Calculations on V_O + 2 F near the amorphous SiO₂/amorphous InGaZnO₄ interface, model 2 (0.5 Å from interface 2 on the amorphous SiO₂ side) with HSE06 hybrid DFT (remark: one site in one model) yield a net spin moment (charge state 0) of 0.00 μB.